## In5Ga2P4As3 (#8)
DFT-r2SCAN results
lattice parameter along the a axis: 18.07 Å
length of lattice vector b: 4.141 Å
unit-cell edge length c: 10.16 Å

## HfMoN (#129)
DFT-r2SCAN results
lattice parameter along the a axis: 3.179 Å
unit-cell edge length c: 7.802 Å

## WPt3Cu2 (#123)
DFT-r2SCAN results
lattice parameter along the a axis: 2.784 Å
unit-cell edge length c: 10.93 Å
crystal density: 17.57 g/cc
average nearest-neighbour interatomic distance: 2.661 Å
minimum nearest-neighbour distance: 2.616 Å

## ScAl2GaO6 (#146), Ge dopant on an Al site (GeAl) (site 2 of 2), 1 in 8
DFT-r2SCAN results
lattice parameter along the a axis: 5.011 Å
unit-cell edge length c: 13.49 Å
average distance from the dopant site to its 6 nearest neighbors: 2.084 Å
lattice volume change on a per-atom basis: 2.084 %

## Sc4PSe2S (#10)
DFT-r2SCAN results
lattice parameter along the a axis: 6.536 Å
length of lattice vector b: 3.771 Å
unit-cell edge length c: 6.640 Å

## lutetium titanate (Lu2Ti2O7) (#12), La dopant on a Lu site (LaLu), 1 in 6
DFT-r2SCAN results
lattice parameter along the a axis: 6.742 Å
length of lattice vector b: 9.232 Å
unit-cell edge length c: 5.202 Å
average distance from the dopant site to its 6 nearest neighbors: 2.412 Å
lattice volume change on a per-atom basis: 1.960 %

## gamma-Y2Si2O7 (P21/c)
DFT-HSE06 results
lattice parameter along the a axis: 4.709 Å
length of lattice vector b: 10.83 Å
unit-cell edge length c: 5.592 Å
β (conventional cell): 96.12 degrees

## Ba2CaRuO6 (I4/m), S substituting for O (site 1 of 2), 8.33% S
DFT-PBEsol results
remark: not the ground state
lattice parameter along the a axis: 5.876 Å
unit-cell edge length c: 8.907 Å
d_avg (doped site to nearest atom): 2.305 Å
lattice volume change on a per-atom basis: 8.296 %

## L10 PtMn, Sn dopant on a Pt site (SnPt), 1 in 16
DFT-PBEsol results
remark: doubtful: the run may have ended in a false, metastable or unconverged electronic or spin state
lattice parameter along the a axis: 2.735 Å
unit-cell edge length c: 3.755 Å
average distance from the dopant site to its 12 nearest neighbors: 2.760 Å
lattice volume change on a per-atom basis: 1.102 %

## HfSn3S7Te (#156), Sc dopant on a Hf site (ScHf), 1 in 4
r²SCAN+D3(BJ) results
lattice parameter along the a axis: 3.699 Å
unit-cell edge length c: 23.97 Å
average distance from the dopant site to its 6 nearest neighbors: 2.581 Å
lattice volume change on a per-atom basis: -1.212 %

## TiMo2TaS8 (#187), Se dopant on a S site (SeS) (site 1 of 4), 4.17% Se
r²SCAN+rVV10 results
lattice parameter along the a axis: 3.255 Å
unit-cell edge length c: 24.66 Å
average distance from the dopant site to its 3 nearest neighbors: 2.540 Å
lattice volume change on a per-atom basis: 0.554 %

## gamma-indium monoselenide, Nb dopant on a Se site (NbSe) (site 1 of 2), 1 in 14
r²SCAN+D3(BJ) results
lattice parameter along the a axis: 4.054 Å
unit-cell edge length c: 24.20 Å
average distance from the dopant site to its 3 nearest neighbors: 2.677 Å
lattice volume change on a per-atom basis: -3.244 %

## rutile vanadium dioxide, Br dopant on an O site (Br_O), 1 in 16
DFT-r2SCAN results
remark: doubtful: the cells may differ in a second way, such as a distortion that only some of them made, so their differences needn't come from the stated change
lattice parameter along the a axis: 4.801 Å
unit-cell edge length c: 2.882 Å
average distance from the dopant site to its 3 nearest neighbors: 2.496 Å
lattice volume change on a per-atom basis: 12.61 %

## SrIrRh2Ga4 (#166)
DFT-r2SCAN results
lattice parameter along the a axis: 4.208 Å
unit-cell edge length c: 27.95 Å

## TaSnS3Se (#156), Ga dopant on a Sn site (GaSn), 1 in 4
r²SCAN+D3(BJ) results
lattice parameter along the a axis: 3.526 Å
unit-cell edge length c: 11.67 Å
average distance from the dopant site to its 6 nearest neighbors: 2.455 Å
lattice volume change on a per-atom basis: -3.819 %

## gadolinium oxychloride (GdOCl) (#129), Br dopant on a Cl site (BrCl), 1 in 8
DFT-PBEsol results
lattice parameter along the a axis: 3.900 Å
unit-cell edge length c: 6.743 Å
average distance from the dopant site to its 18 nearest neighbors: 3.376 Å
lattice volume change on a per-atom basis: 1.461 %